Simulation summary

Calculations on ordered WS0.5Se1.5 (P-6m2) with LDA (VWN) yield a calculated energy gap of 0.5 eV. With optB86b-vdW+U, we obtain for KNiP3O9 (R3) a largest on-site spin moment of 1.819 μ_B. Calculations on ordered Zr0.25Ti0.75Re2 (P3m1) (strained +4.5% in shear between [11-20] and [1-100]) with DFT-PBEsol yield an electronic DOS in a window of about ±0.4 eV centered on the Fermi energy of 1.029 states/eV per atom, an E_strain of 6.533 meV atom⁻¹ and a shearing stress of 2.861 GPa. With PBE+D3(BJ), we obtain for Sn3S4Se2 (P-3m1) (P-3m1 ordered phase, 17% dissimilar pairs) an enthalpy of formation of -0.5 eV/atom. Calculations on SnGe (F-43m) (at 2 GPa) with MACE-MPA-0 (machine-learned potential) (remark: without LO-TO splitting) yield a highest optical phonon frequency at Γ of 209 1/cm. Calculations on half-Heusler lanthanum platinum bismuthide with PET-OMat-S (machine-learned potential) yield a polycrystalline shear modulus in the Voigt-Reuss-Hill approximation of 34.63 GPa, an E_Hill of 90.50 GPa, a c11 of 136.8 GPa, a c12 of 48.58 GPa, a c44 of 29.44 GPa and a Hill-averaged Poisson ratio of 0.307. With DFT-PBEsol, we obtain for GeSi2 (P3m1) (ε_[0001] = -1%, uniaxial) an average electron effective mass of 0.27 m₀. Calculations on lanthanum yttrium oxide (P3m1) (biaxial ε_∥ = +2%, (0001) plane) with PET-MAD-S 1.6 (machine-learned potential) (remark: without LO-TO splitting) yield a highest optical phonon frequency at Γ of 484 1/cm. Calculations on L21 NbFe2Al (biaxial ε_∥ = +1.5%, (001) plane) with PET-OMat-S (machine-learned potential) (remark: without LO-TO splitting) yield a highest optical phonon frequency at Γ of 333 1/cm. Calculations on NaCl-type barium monoxide with PET-OMat-S (machine-learned potential) yield a V/N of 22 Å^3/atom. With GFN1-xTB (tight binding), we obtain for PbGe11 (P3m1) an electronic DOS in a window of about ±0.4 eV centered on the Fermi energy of 0.125 states/eV per atom. With DFT-PBEsol, we obtain for rock salt titanium mononitride an electronic DOS in a window of about ±0.2 eV centered on the Fermi energy of 0.401 states/eV per atom and a Fermi-surface average of v_F of 7.387 10⁵ m/s.